DFT results

Q: What does rVV10 give for C$_{29}$H$_{23}$OP (Cc)?
A: The shortest P nearest-neighbour distance is 1.512 Å and the distance from phosphorus to the furthest atom in its first coordination sphere is 1.512 Å.

Q: What does r2SCAN+rVV10 give for C$_{12}$H$_{28}$NiP$_{2}$Se$_{4}$ (P2$_{1}$/c)?
A: The shortest P nearest-neighbour distance is 1.832 Å and the distance from phosphorus to the furthest atom in its first coordination sphere is 1.843 Å.

Q: What does DFT (r2SCAN) give for Al6 As1 Ga2 N6 P1 (Cm)?
A: The shortest P nearest-neighbour distance is 2.228 Å and the distance from phosphorus to the furthest atom in its first coordination sphere is 2.286 Å.

Task: estimate the hybrid DFT (HSE06) result for ordered In$_{0.4}$Ga$_{0.6}$P (Cm).
Answer: shortest P nearest-neighbour distance 2.359 Å and distance from phosphorus to the furthest atom in its first coordination sphere 2.545 Å

Task: estimate the HSE06+D3 result for CH$_{7}$P$_{7}$O$_{4}$ (Pc).
Answer: shortest P nearest-neighbour distance 1.405 Å and distance from phosphorus to the furthest atom in its first coordination sphere 2.269 Å

Q: What does hybrid DFT (HSE06) give for Al4 In2 P1 Sb5 (Cm)?
A: The shortest P nearest-neighbour distance is 2.393 Å and the distance from phosphorus to the furthest atom in its first coordination sphere is 2.615 Å.

Q: What does DFT (r2SCAN) give for ordered GaP$_{0.25}$As$_{0.25}$Sb$_{0.5}$ (Cm)?
A: The shortest P nearest-neighbour distance is 2.360 Å and the distance from phosphorus to the furthest atom in its first coordination sphere is 2.471 Å.

Q: What does hybrid DFT (HSE06) give for Ba1 O8 P2 Se1 (C2/m)?
A: The shortest P nearest-neighbour distance is 1.505 Å and the distance from phosphorus to the furthest atom in its first coordination sphere is 1.556 Å.

Task: estimate the DFT (r2SCAN) result for Sr3Hg2P4 (C2/m).
Answer: shortest P nearest-neighbour distance 2.228 Å and distance from phosphorus to the furthest atom in its first coordination sphere 3.179 Å

Q: What does DFT (r2SCAN) give for MoPO5 (C2/c) (at 8 GPa) (remark: doubtful)?
A: The shortest P nearest-neighbour distance is 1.514 Å.